r²SCAN+rVV10 gives a (001)-oriented surface of La-Ni-Cu compound LaNiCu2 (No. 2) (12.0 Å film) a vacuum work function of 4.0 eV.
PBEsol gives V2WSi2 (P4/mbm) a formation energy from the elements of -0.4 eV/atom.